Simulation summary

tetragonal VPdPt6 in P4/mmm, #123
functional: r2SCAN
volume per atom: 15 A^3/atom

monoclinic Nb4RhPt3 in C2/m, #12
functional: r2SCAN
average net Bader charge per Nb atom: 1.11 e
average net Bader charge per Rh atom: -0.79 e
average net Bader charge per Pt atom: -1.21 e

orthorhombic ScCuGe in Pnma, #62
functional: r2SCAN
plasma frequency: 1.70 eV
root-mean-square Fermi velocity: 3.00 ×10⁵ m/s
ρλ: 55.3 ×10⁻¹⁶ Ω m²
minimum plasma frequency: 1.18 eV
maximum plasma energy ħω_p: 2.00 eV
product of bulk resistivity and mean free path (ρ_0λ) along the optimal axis: 40.5 ×10⁻¹⁶ Ω m²

C20H28Cd3N2O20 in P-1
functional: r²SCAN+rVV10
d_NN(H–O): 0.97 Å
d_NN(N–H): 1.02 Å
d_NN(H–C): 1.08 Å
d_NN(C–O): 1.25 Å
shortest C–C distance: 1.39 Å
d_NN(Cd–O): 2.21 Å

cubic TiVMoPt in F-43m, #216
functional: r2SCAN
remark: metallic, and in good metals electrons carry most of the heat
Wiedemann–Franz estimate of κ_e at T = 300 K: 15 W/(m·K)
B/G: 2.39
speed of longitudinal sound waves: 5.43 km s⁻¹
transverse wave speed c_T: 2.81 km s⁻¹
Debye-averaged speed of sound: 3.15 km s⁻¹
Debye temp.: 381 K
κ_min: 1.0 W/(m·K)

tetragonal Cr3Pd12Cu in P4/mmm, #123
functional: r2SCAN
d_NN(Pd–Cu): 2.72 Å
shortest Pd–Pd distance: 2.72 Å
d_NN(Cr–Pd): 2.74 Å

C16H17ClN2O3 in P-1
functional: HSE06
calculated minimum vertical gap between the valence and conduction bands: 3.04 eV
calculated band gap with SOC: 2.95 eV

Sr2MgPd3Al4 in P-4m2
functional: r2SCAN
average net Bader charge per Sr atom: 1.35 e
average net Bader charge per Mg atom: 1.41 e
average net Bader charge per Pd atom: -2.31 e
average net Bader charge per Al atom: 0.70 e